Computed values

| compound | case | functional | remark | ²⁷Al isotropic hyperfine coupling constant [MHz] | axial part b of the aluminum-27 hyperfine interaction (A∥ = A$_{iso}$ + 2b) [MHz] |
|---|---|---|---|---|---|
| alpha-Al2O3 | Bi on Al's site, charge -1, spin 1/2, about C3 symmetry, nucleus: Al with 6 O at 1.85 to 2.00 Å, 4.65 Å from the atom with the most spin, mean of 3 alike | PBEsol on HSE06 geometries | the isotropic part lacks core polarization | 12.4 | 0.69 |
| AlN | aluminum vacancy paired with silicon replacing aluminum (VAl–SiAl), charge 0, spin 1, about C1 symmetry, nucleus: Al with 4 N at 1.87 to 1.90 Å, 1.87 Å from the atom with the most spin | HSE06 | the isotropic part lacks core polarization | -14.2 | 0.51 |